{"compound": "Ti2Mo2CN", "space_group": "Imm2", "method": "r2SCAN meta-GGA", "formation enthalpy [eV atom⁻¹]": -0.70}